Calculations on Al-site Ge (5-fold site) in SrAl4 (space group I4/mmm) (5% Ge doping) with PBE yield a DOS near E_F (about ±0.4 eV) of 0.316 states/eV per atom.

Calculations on N-site P in TaWN2 (space group P-6m2) (1 out of 18) with PBEsol yield a DOS near E_F (about ±0.4 eV) of 0.387 states/eV per atom.

With PBEsol, we obtain for Si-site Ga (next to 1 Co, 3 Ni, 3 Si and 3 W) in WCo2Ni2Si7 (space group R3m) (14.3% Ga doping) a DOS near E_F (about ±0.4 eV) of 0.282 states/eV per atom.

Calculations on SnGeSi5C5 (space group Cm) with optB88-vdW yield a DOS near E_F (about ±0.4 eV) of 0.150 states/eV per atom.

With r2SCAN, we obtain for C-site B in V2CN (space group P4/mmm) (12.5% B doping) a DOS near E_F (about ±0.4 eV) of 0.643 states/eV per atom.

Calculations on Ta4Nb2CN5 (space group Pm) with PBE yield a DOS near E_F (about ±0.4 eV) of 0.138 states/eV per atom.

With PBEsol, we obtain for a neutral Si-on-Nb antisite in C11b NbSi2 (space group I4/mmm) (27-atom cell) a DOS near E_F (about ±0.4 eV) of 0.359 states/eV per atom.

Calculations on Au-site Ag in CaAu2Cd (space group Fm-3m) (1 out of 16) with LAK yield a DOS near E_F (about ±0.4 eV) of 0.356 states/eV per atom.

With PBE, we obtain for Ta-site Ti in TaIrCo2 (space group P4/mmm) (25% Ti doping) a DOS near E_F (about ±0.4 eV) of 0.886 states/eV per atom.

Calculations on NbMoSe4 (space group P-6m2) with PBE+D3(BJ) (remark: doubtful) yield a DOS near E_F (about ±0.4 eV) of 0.392 states/eV per atom.

With PBE, we obtain for Br-site Te in CuBrI (space group P-4m2) (1 out of 8) a DOS near E_F (about ±0.4 eV) of 0.911 states/eV per atom.

With r2SCAN, we obtain for hexagonal NiS(11-20) (5.1 Å slab) a DOS near E_F (about ±0.4 eV) of 0.768 states/eV per atom.

Calculations on TiMo3CN3 (space group P3m1) with PBEsol yield a DOS near E_F (about ±0.4 eV) of 0.453 states/eV per atom.

Calculations on a neutral Hf vacancy (site 4 of 4) in Hf4ZrNbN6 (space group P3m1) (36-atom cell) with PBE yield a DOS near E_F (about ±0.4 eV) of 0.274 states/eV per atom.

Calculations on TiP (space group Fm-3m) with r2SCAN yield a DOS near E_F (about ±0.4 eV) of 0.640 states/eV per atom.

Calculations on the neutral vacancy in hcp Al (supercell of 48 atoms) with PBE (remark: doubtful) yield a DOS near E_F (about ±0.4 eV) of 0.424 states/eV per atom.

With PBE, we obtain for In substituting for Mo in Nb2MoCN2 (space group P-6m2) (1 in 4) a DOS near E_F (about ±0.4 eV) of 0.383 states/eV per atom.

With PBEsol, we obtain for a neutral C vacancy (next to 3 Hf and 3 Zr) in Hf2Zr2C3N (space group R-3m) (32-atom cell) a DOS near E_F (about ±0.4 eV) of 0.216 states/eV per atom.

Calculations on Ti3V2Si3 (space group P63/mcm) with optB88-vdW (remark: doubtful: the average over energy may be far from the value at the Fermi level itself, and can even change the other way) yield a DOS near E_F (about ±0.4 eV) of 0.703 states/eV per atom.

Calculations on N-site C in ScN (space group I4/mmm) (-1% biaxial strain in the (001) plane, 1/16 doping) with PBE (remark: doubtful) yield a DOS near E_F (about ±0.4 eV) of 0.124 states/eV per atom.

With PBEsol, we obtain for a neutral Au-on-Co antisite in Co3Au (space group Pm-3m) (32-atom cell) a DOS near E_F (about ±0.4 eV) of 1.072 states/eV per atom, a spin polarization near the Fermi level of -74.89 %, a cell spin magnetic moment of 40.31 μ_B and a largest on-site spin moment of 1.810 μ_B.

With LDA, we obtain for Ir-site Au in IrCu6Al (space group P4/mmm) (1 out of 4) a DOS near E_F (about ±0.4 eV) of 0.361 states/eV per atom.

With vdW-DF-cx, we obtain for Se-site Bi (next to 3 Nb) in NbWSe4 (space group P-6m2) (6.25% Bi doping) a DOS near E_F (about ±0.4 eV) of 0.350 states/eV per atom.

With LDA (VWN), we obtain for B2 ScAl (space group Pm-3m) a DOS near E_F (about ±0.4 eV) of 0.525 states/eV per atom.